Simulation summary

formula & space group & case & theory & remark & result & expt. \\
\hline
AlCuRhSc & F$\bar{4}$3m, no. 216 & - & HISS & - & calculated energy band gap 0.00 eV & - \\
CoSe & R$\bar{3}$m, no. 166 & - & r2SCAN+rVV10 & - & E$_{f}$ -0.11 eV/atom & CoSe (P63/mmc): formation enthalpy = -14.6 kcal/mol (298 K) \\
α-B & R-3m & (10-11) surface, 8.0 Å film & PBEsol & - & workfunction 4.81 eV & B (phase not stated): work function = 4.6 eV (approximate, photoelectric threshold) \\
Sc$_{4}$GeO$_{8}$ & C2/m, no. 12 & - & r2SCAN & - & cell parameter a 12.19 Å; cell length b 3.094 Å; c 9.901 Å & - \\
Nb$_{2}$PdS$_{4}$Se$_{2}$ & C2/m, no. 12 & Al$_{Pd}$, 1 out of 5 & r2SCAN+D3(BJ) & - & density of states within about 0.4 eV of the Fermi energy 0.154 states/eV per atom & - \\
NiCoRu & Pmm2, no. 25 & (0 1 0)-oriented surface, 8.9 Å thick film & r2SCAN & - & net spin moment 1.00 Bohr magnetons per atom & - \\
Sn$_{2}$RhCo$_{3}$Sc$_{2}$ & Fmmm, no. 69 & - & r2SCAN & - & E$_{f}$ -0.41 eV/atom & - \\
SnS$_{2}$ & I$\bar{4}$2d, no. 122 & (1 1 0)-oriented surface, 6.1 Å thick film & r2SCAN & - & calculated min. direct gap 1.497 eV & bulk SnS2 (CdI2 type, P-3m1): smallest direct gap = 2.88 eV (single crystal, forbidden direct transitions, optical absorption) \\
IrAlF6 & R-3 & neutral F vacancy, 32-atom cell, from the pure elements & HSE06 & - & defect formation enthalpy ΔH$_{f}$ 4.73 eV & - \\
Fe$_{2}$NaK$_{3}$O$_{8}$ & P$\bar{3}$m1, no. 164 & Mn$_{Fe}$, 1 out of 4 & r2SCAN+rVV10 & - & cell spin magnetic moment 7 Bohr magnetons; largest local spin magnetic moment μ$_{spin}$ 1.343 Bohr magnetons & - \\
Ba2Au2Sn & Immm & (100) surface, 7.1 Å film & LDA & - & workfunction 2.59 eV & - \\
Ta$_{5}$HfC$_{5}$ & C2/m, no. 12 & - & HSE06 & - & density of states within about 0.4 eV of the Fermi energy 0.257 states/eV per atom & - \\
CdGeO3 & C2/c & (001) surface, 10.5 Å film & mBEEF & - & ionisation energy 6.91 eV & - \\
GaAl5P5As & P3m1 & Ge substituting for Al (site 4 of 5), 1 in 20 & PBEsol & doubtful & calculated widest gap in the density of states around E$_{F}$ 0.513 eV & - \\
Sn$_{5}$Ni$_{5}$NbZr$_{4}$ & R3m, no. 160 & - & r2SCAN & - & density of states within about 0.4 eV of the Fermi energy 0.301 states/eV per atom & - \\
Mo$_{3}$WSe$_{6}$Te$_{2}$ & Cm, no. 8 & neutral V$_{Se}$ (site 6 of 6), simulation box of 24 atoms & rVV10 & - & calculated widest gap in the density of states around E$_{F}$ 0.321 eV; calculated energy separation between the highest filled and lowest empty states 0.321 eV & - \\